Calculated properties

Calculations on InFeZnO4 (No. 8) with r2SCAN+U yield a density of 5.99 g/cm³ and an energy above competing phases of 1 meV/atom.
With r²SCAN, we obtain for CrGe2 (No. 180) (no spin) a density of 8.03 g/cm³ and a cohesive energy of 3.50 eV/atom.
With diffusion Monte Carlo on cohesion (with LDA's fixed nodes, against r2SCAN+rVV10), we obtain for ScNaTe2 (No. 166) a correction by diffusion Monte Carlo to the cohesive energy of -0.18 eV per atom.
With derived from diffusion Monte Carlo on cohesion (with LDA's fixed nodes) and from the RPA on formation and cohesion (on r2SCAN's orbitals), we obtain for CaMgTe2 (R-3m) a shortfall of the RPA's cohesive energy of 0.28 eV per atom.
Calculations on Ba3Sr4Hf6V2Sb2O17 (I4/mmm) with r²SCAN yield an energy of formation of -3.10 eV per atom.
Calculations on VTiO4 (No. 65) with r2SCAN+U yield a bulk modulus of 250 GPa.
With r2SCAN+rVV10, we obtain for ZnMn3Te4 (P-3m1) a volume of 29.5 Å³ per atom.
With PET-OMat, harmonic, on a structure that the potential relaxed and DFT didn't, we obtain for Co3V5Y (No. 25) a lowest optical phonon at Γ (negative if imaginary) by a learned potential of 16 cm⁻¹, a highest phonon at Γ without the LO shift by a learned potential of 356 cm⁻¹, a lowest phonon among the waves that double the cell (negative if imaginary) by a learned potential of 7 cm⁻¹, a most imaginary phonon (negative, or 0 if there is none) by a learned potential of 0 cm⁻¹, a top of the phonon spectrum by a learned potential of 357 cm⁻¹ and a mean phonon frequency by a learned potential of 193 cm⁻¹.
With r²SCAN, we obtain for LaSc(BH4)6 (Fm-3) a volume of 10.5 Å³ per atom.
With HSE, we obtain for AuTlO2 (No. 63) a calculated least direct gap of 2.49 eV and a calculated band gap with spin-orbit coupling of 2.12 eV.
With GGA-PBEsol, we obtain for Ba2CoN (I4/mcm) a volume of 26.6 Å³ per atom.
With r²SCAN, we obtain for Pa2RbCsTe6 (No. 225) an energy of formation of -1.15 eV per atom.